Calculated properties

4H-SiC in P6<sub>3</sub>mc, carbon vacancy adjacent to magnesium replacing silicon (VC–MgSi), 4H structure, net charge -1, Cs-symmetric geometry by RPBE at r²SCAN's lattice → mean separation of the defect's magnesium atom from 3 neighbouring carbon atoms 2.106 Å